Crystal, Symmetry, System, Functional, Result
trigonal zinc palladium oxide Zn₂₈PdO₃₀, P3, -, r2SCAN, bulk modulus B_0 142 GPa
triclinic rubidium titanium oxide Rb₉Ti₂O₉, P1̄, -, r2SCAN, formation enthalpy -2.09 eV/atom
tetragonal HgInGaSnP₄, I4̄, -, r2SCAN+rVV10, modulus of rigidity 38 GPa; Young's modulus E 97 GPa
CaNi6InN2, Fm-3m, -, r2SCAN, magnetic moment 0.00 μB per atom
Hf4PdGe4, Pnma, -, "a learned potential, on a structure that the potential relaxed and DFT didn't", "V_MLIP (MLIP-relaxed geometry, not DFT-relaxed) 17.72 Å^3/atom; MLIP formation energy (MLIP-relaxed structure, no DFT relaxation) -0.756 eV/atom; MLIP energy above competing phases (MLIP-relaxed structure, no DFT relaxation) 42 meV per atom"
CsSc2As2, I4/mmm, -, r2SCAN+rVV10, modulus of rigidity 14 GPa; Young's modulus E 36 GPa
IrPd8Au3Sn12, P2/m, (001) surface, r2SCAN, specific surface energy 0.92 J/m2
cubic iron cobalt antimonide FeCoSb, F4̄3m, compare: mixture, RPBE against the same mixture relaxed again, energy above the competing-phase mixture (RPBE) 105 meV per atom
monoclinic tantalum telluride Ta₂Te₃, C2/m, -, r2SCAN+D4, bulk modulus B_0 39 GPa
monoclinic InSeS, P2₁/c, -, HSE06, computed E_g (direct) 2.41 eV
rhombohedral scandium chromium vanadium oxide ScCrV₂O₆, R3, -, HSE06, magnetic moment 0.00 μB per atom
rhombohedral Cs₁₂HfSiTe₂F₁₆, R3̄m, -, r2SCAN+rVV10, mass density 4.82 g/cm^3; energy relative to competing phases 17 meV per atom; energy of cohesion 4.26 eV/atom